## AsSe2 in C2, monoclinic, neutral selenium vacancy defect, 4c position, (x, y, z) = (0.09, 0.37, 0.57), selenium-rich environment
r2SCAN+rVV10 results
defect formation energy: 0.79 eV

## Mg2Si in Pnma, neutral Mg vacancy, site 4c at 0.03 0.25 0.17, Mg-rich
DFT-r2SCAN results
defect formation energy: 1.36 eV

## chalcopyrite-type CuN2P, neutral nitrogen vacancy defect, N-rich conditions
DFT-r2SCAN results
defect formation energy: 2.40 eV

## Cu3Mn in Pm-3m, cubic, neutral copper vacancy defect, Cu-rich conditions
DFT-r2SCAN results
defect formation energy: 1.07 eV

## AsOYZn in P4/nmm, tetragonal, neutral yttrium vacancy defect, Y-rich conditions
DFT-r2SCAN results
defect formation energy: 7.67 eV

## F6MgNiSr in P-31c, trigonal, neutral strontium vacancy defect, Sr-rich conditions
r2SCAN+U results
defect formation energy: 13.45 eV

## MgOSc4 in C2/c, monoclinic, neutral oxygen vacancy defect, O-rich conditions
DFT-r2SCAN results
defect formation energy: 6.40 eV

## Na2O8P2Th in C2/c, monoclinic, neutral oxygen vacancy defect, 8f position, fractional coordinates 0.21, 0.37, 0.25, oxygen-rich environment
DFT-r2SCAN results
defect formation energy: 4.67 eV

## tetragonal Ge2O7Y2, neutral oxygen vacancy defect, lattice site 4a (0.2 0.2 0), μ_O at the O-rich limit
DFT-r2SCAN results
defect formation energy: 3.81 eV

## GaN3Sr3 in P6_3/m, hexagonal, neutral gallium vacancy defect, Ga-rich conditions
DFT-r2SCAN results
defect formation energy: 3.61 eV

## AlNY3 in Pm-3m, cubic, neutral yttrium vacancy defect, Y-rich conditions
DFT-r2SCAN results
defect formation energy: 1.86 eV

## Mg2N2Sr in P-3m1, trigonal, neutral magnesium vacancy defect, Mg-rich conditions
DFT-r2SCAN results
defect formation energy: 4.16 eV

## monoclinic LaO4Ta, neutral lanthanum vacancy defect, La-rich conditions
DFT-r2SCAN results
defect formation energy: 13.76 eV

## BiCuOSe in P4/nmm, tetragonal, neutral copper vacancy defect, Cu-rich conditions
DFT-r2SCAN results
defect formation energy: 0.09 eV

## Ga7InO12 in P-1, triclinic, neutral oxygen vacancy defect, under O-rich conditions, 2i site with fractional coordinates 0.13, 0.87, 0.13
DFT-r2SCAN results
defect formation energy: 4.34 eV

## ZrAl8C7 in R-3m, neutral C vacancy, site 6c at 0 0 0.22, C-rich
DFT-r2SCAN results
defect formation energy: 1.03 eV

## CaMg2N2 in P-3m1, trigonal, neutral calcium vacancy defect, Ca-rich conditions
DFT-r2SCAN results
defect formation energy: 5.59 eV

## KO8PrS2 in P-1, triclinic, neutral sulfur vacancy defect, under S-rich conditions, 2i site with fractional coordinates 0.28, 0.8, 0.95
DFT-r2SCAN results
defect formation energy: 9.25 eV

## Ba8As4Br3Cl in R-3m, neutral Br vacancy, Br-rich
r2SCAN+rVV10 results
defect formation energy: 4.32 eV

## HfN5Ti5 in C2/m, monoclinic, neutral nitrogen vacancy defect, Wyck. 2b, frac. coords. 0 0.5 0, N-rich environment
DFT-r2SCAN results
defect formation energy: 3.28 eV

## B2MgNi3 in P6_422, hexagonal, neutral nickel vacancy defect, 3d position, fractional coordinates 0.5, 0, 0.5, Ni-rich chemical potential
DFT-r2SCAN results
defect formation energy: 2.14 eV

## AuCu3-type In3Sc in Pm-3m, cubic, neutral indium vacancy defect, In-rich conditions
DFT-r2SCAN results
defect formation energy: 0.42 eV

## Cs2P2Si in Ibam, orthorhombic, neutral silicon vacancy defect, Si-rich conditions
r2SCAN+rVV10 results
remark: ends as P on Si's site beside a vacancy of P
defect formation energy: 2.67 eV

## 211 MAX phase AlCTa2, neutral aluminum vacancy defect, Al-rich conditions
DFT-r2SCAN results
defect formation energy: 2.95 eV

## BaNb2O6 in Pbam, neutral Ba vacancy, Ba-rich
DFT-r2SCAN results
defect formation energy: 10.48 eV

## MoSe8W3 in P-6m2, hexagonal, neutral molybdenum vacancy defect, Mo-rich conditions
r2SCAN+rVV10 results
defect formation energy: 6.05 eV

## BaPbSi2O6 in Cmcm, neutral Pb vacancy, Pb-rich
DFT-r2SCAN results
defect formation energy: 6.49 eV

## Sc2NiPtC in P4/mmm, neutral Ni vacancy, Ni-rich
DFT-r2SCAN results
defect formation energy: 1.93 eV

## Au5Ca6 in Immm, orthorhombic, neutral gold vacancy defect, under Au-rich conditions, 4i site with fractional coordinates 0, 0, 0.17
DFT-r2SCAN results
defect formation energy: 1.48 eV

## Mn3(PO4)2 in P21/c, neutral O vacancy, site 4e at 0.13 0.71 0.14, O-rich
r2SCAN+U results
defect formation energy: 4.84 eV

## CoSn-type InNi, neutral nickel vacancy defect, Ni-rich conditions
DFT-r2SCAN results
defect formation energy: 1.16 eV

## S3Sb4Se3 in P2_1/m, monoclinic, neutral sulfur vacancy defect, Wyckoff 2e, x = 0.38, y = 0.25, z = 0.05, sulfur-rich growth conditions
r2SCAN+rVV10 results
defect formation energy: 1.59 eV